Task: estimate the r2SCAN result for B8 aluminum arsenide.
Answer: cell parameter a 3.751 Å and unit cell dimension c 5.934 Å

Q: What does r2SCAN give for the point defect Nb(W) in a sheet of WMoTe4 (1/6 substitution)?
A: The cell parameter a is 3.571 Å, the b is 6.184 Å, the thickness excluding van der Waals radii is 3.647 Å, the doped-site bond distance d_avg, averaged over the 6 nearest neighbours is 2.778 Å and the relative variation of the area per atom is 0.463 %.

Task: estimate the r2SCAN result for the point defect C(P) in AgCu2PS4 (Pmn2_1) (dopant: C, 25%).
Answer: cell parameter a 7.551 Å, b 6.191 Å, unit cell dimension c 6.142 Å, doped-site bond distance d_avg, averaged over the 4 nearest neighbours 1.863 Å and change in cell volume per atom -2.815 %

Task: estimate the r2SCAN result for Nb2PtAl3 (P6_3/mmc).
Answer: cell parameter a 5.200 Å, unit cell dimension c 7.990 Å, ρ_calc 8.196 g/cm3, average nearest-neighbor distance 2.624 Å and shortest interatomic contact 2.522 Å

Task: estimate the PBEsol result for the point defect Mn(Co) (site 1 of 3) in Sc6IrCo5 (C2/m) (1/15 substitution).
Answer: cell parameter a 4.407 Å, b 13.19 Å, unit cell dimension c 6.171 Å, doped-site bond distance d_avg, averaged over the 8 nearest neighbours 2.722 Å and change in cell volume per atom 0.713 %

Task: estimate the r2SCAN result for a Bi substitutional on Al (next to 6 Al and 8 Ru) in Al3Ru2 (I4/mmm) (1 in 15).
Answer: cell parameter a 3.104 Å, unit cell dimension c 14.46 Å, doped-site bond distance d_avg, averaged over the 14 nearest neighbours 2.878 Å and change in cell volume per atom 3.043 %

Task: estimate the r2SCAN result for SrMgPd2 (R-3m).
Answer: cell parameter a 4.533 Å, unit cell dimension c 15.66 Å, ρ_calc 5.805 g/cm3, average nearest-neighbor distance 2.785 Å and shortest interatomic contact 2.669 Å

Task: estimate the r2SCAN result for the point defect Ru(Ir) in Ir2CuZn5 (I4/mmm) (1/8 substitution).
Answer: cell parameter a 5.355 Å, unit cell dimension c 7.400 Å, doped-site bond distance d_avg, averaged over the 12 nearest neighbours 2.656 Å and change in cell volume per atom -0.231 %

Q: What does r2SCAN give for the point defect Y(Ru) (site 1 of 2) in 9R-barium ruthenate (1/6 substitution)?
A: The cell parameter a is 5.777 Å, the unit cell dimension c is 22.39 Å, the doped-site bond distance d_avg, averaged over the 6 nearest neighbours is 2.235 Å and the change in cell volume per atom is 4.791 %.

Q: What does HSE06 give for AgCd2GaSe4 (I-42m)?
A: The cell parameter a is 6.094 Å, the unit cell dimension c is 11.65 Å, the ρ_calc is 5.511 g/cm3, the average nearest-neighbor distance is 2.515 Å and the shortest interatomic contact is 2.424 Å.
Experiment gives AgCd2GaSe4 (orthorhombic wurtzite superstructure) a density of 5.763 g/cm³ (calculated from lattice parameters).

Q: What does r2SCAN give for Co substituting for Nb in Nb3Al2C (P4132) (1 in 12)?
A: The cell parameter a is 7.043 Å, the doped-site bond distance d_avg, averaged over the 2 nearest neighbours is 2.027 Å and the change in cell volume per atom is -2.210 %.

Q: What does r2SCAN give for Pb2ZrNbO6 (R3m)?
A: The cell parameter a is 5.814 Å and the unit cell dimension c is 14.43 Å.